{"compound": "4H-SiC", "system": "vanadium-for-Si substitution paired with a S-for-C substitution, 4H polytype, charge +2, spin 1/2, on the quasi-cubic site of C and the quasi-cubic site of Si, about Cs symmetry, nucleus: C with 3 Si at 1.87 to 1.92 Å and 1 V at 1.88 Å, 1.88 Å from the atom with the most spin", "method": "PBEsol on HSE06 geometries", "isotropic ¹³C hyperfine coupling a [MHz]": -11.6, "axial ¹³C hyperfine coupling b (A∥ = a + 2b) [MHz]": -1.43, "net spin on the atom (in its Voronoi cell) [electrons]": -0.028}
{"compound": "ordered ZnSe0.25S0.75", "space_group": "P-43m", "system": "point defect Te(S), an ordered alloy", "method": "r²SCAN with HSE06 band edges + a polaron self-interaction correction", "remark": "not converged with the cell's size; may be too deep; the host's gap may be too narrow", "transition level above valence band (+1/0) [eV]": 0.17, "transition level below conduction band (+1/0) [eV]": 2.86}
{"compound": "bare Co(0001) surface", "system": "C atom (bonded to H and 2 C, and to Co of the surface; one of 4 alike) of intact adsorbed CoCp2, coverage 1.19 per nm²", "method": "PBEsol ΔSCF on r²SCAN+rVV10 geometries", "remark": "its lab check passed, but had no case like this; partly dissociated, with a bond stretched by over 18%; at best metastable, as a reacted form is lower", "core-level C 1s binding energy (from the Fermi level, calibrated to one measured line) [eV]": 283.90}
{"compound": "zincblende AlAs", "system": "migration of the Ga(Al)–V(Al) pair, path: the lowest for long-range travel, charge -3", "method": "r2SCAN", "remark": "not checked against measurements", "migration barrier [eV]": 1.90}
{"compound": "complex of one oxygen vacancy and 2 fluorine atoms near the interface of SiO2 on the polar surfaces of GaN", "system": "1.4 Å into the amorphous SiO2 from interface 2, the N face, (000-1), of GaN against SiO2", "method": "HSE06", "remark": "one site in one model; includes a wider rearrangement of the stack; not checked against measurements", "binding energy (positive if bound) relative to 2 separate atoms of interstitial F 4.2 Å into the amorphous SiO2 (Fermi level at the VBM of GaN) [eV]": 2.70, "binding energy (positive if bound) relative to 2 separate atoms of interstitial F 4.2 Å into the amorphous SiO2 (Fermi level at mid-gap of GaN) [eV]": 2.70}
{"compound": "α-cristobalite SiO2(101) with 4.9 single silanols per nm²", "system": "band of the Hf-O stretch of OH bonded to Hf (mixed with the motion of the slab's own bonds; the higher in wavenumber of 2 such; one mode per cell) at the reacting site after the step Hf-O-H* + SiH(NMe2)3 → Hf-O-SiH(NMe2)2* + HNMe2 (earlier: HfCl4 binds at O-H and loses Cl as HCl, then H2O replaces the grafted group's Cl with OH, releasing HCl (three times)), 1.6 nm² cell", "method": "r²SCAN+rVV10", "remark": "the product may have lower forms; less sure, as it couples to atoms that were held", "share of the named motion in the band [%]": 70}
{"compound": "Ba,Mo-codoped polar orthorhombic HfO2 (Pca2₁) with 3.12% Ba and 3.12% Mo on the cation sites", "system": "stress-free, one quasi-random Hf30BaMoO64 cell, single domain, axis 1 the long one and 3 along the polarization as counted from fluorite", "method": "r²SCAN+rVV10", "remark": "not checked against measurements; uncertain, as one strain is very soft", "piezoelectric constant d31 [pm/V]": -6.4, "piezoelectric constant d32 [pm/V]": -1.2, "piezoelectric constant d15 [pm/V]": -3.4, "piezoelectric constant d24 [pm/V]": 8.3}
{"compound": "amorphous indium gallium oxide with an atomic In:Ga ratio of 1:5", "system": "O atom (bonded to 1 In and 3 Ga at 1.85 to 2.29 Å), defect-free, quenched sample 8", "method": "HSE06 on r²SCAN geometries", "remark": "such values missed their lab check; a learned potential made the glass; the sign means little, as η is near 1", "quadrupole coupling C_Q of ¹⁷O [MHz]": 3.25}
{"compound": "isolated W adatom on Al(111) whose top layer contains Ti at a fraction of 1/4", "method": "transition-state theory on RPBE with r²SCAN+rVV10's prefactor", "remark": "not checked against measurements; the added element's arrangement is assumed", "rate per path of hopping in the easiest direction (25 °C) [s⁻¹]": 8.5e-05, "rate per path of hopping in the easiest direction (100 °C) [s⁻¹]": 0.19, "rate per path of hopping in the easiest direction (250 °C) [s⁻¹]": 1300, "rate per path of hopping in the easiest direction (400 °C) [s⁻¹]": 170000}
{"compound": "wurtzite AlN", "space_group": "P63mc", "system": "point defect Sb(N), charge -1, spin 1/2, about Cs symmetry, nucleus: N with 4 Al at 1.84 to 1.90 Å, 3.22 Å from the atom with the most spin", "method": "HSE06", "net p spin on the atom (in its PAW sphere) [electrons]": 0.025}
{"compound": "HfZrO4", "space_group": "Pc", "system": "Y on Zr's site, polar orthorhombic phase, Hf and Zr in alternate (001) planes, charge +1, spin 1, about C1 symmetry, nucleus: O with 2 Zr at 2.07 to 2.15 Å and 1 Hf at 2.16 Å, 2.58 Å from the atom with the most spin", "method": "r²SCAN on HSE06 geometries", "remark": "a lower, rearranged state exists; the sign means little, as η is near 1", "quadrupole coupling eQVzz/h of ¹⁷O [MHz]": 1.04}
{"compound": "low-density non-crystalline InGaZnO4 (mass density 5.24 g/cm³)", "system": "Zn atom (bonded to 5 O; to 4 O without the defect; 3.52 Å from the defect) at an O vacancy holding one H (charge -1; as H on metal; the missing O was bonded to 2 In and 1 Zn; nearest metals In at 1.5 Å, In at 1.8 Å, Zn at 2.1 Å, Ga at 3.3 Å and Zn at 3.5 Å)", "method": "r2SCAN", "remark": "not checked against measurements; a learned potential made the glass; it may ionize in a larger cell; metals trap two of the electrons, and in HSE06 such forms are almost never as stable as charge +1; without the cell's charged background, about 0.2 eV higher per unit of positive charge; with the core hole its sign may differ", "initial-state Zn 1s binding-energy shift (relative to its element's mean in the defect-free film) [eV]": 0.00, "initial-state Zn 1s binding-energy shift (relative to the same atom without the defect) [eV]": -0.09}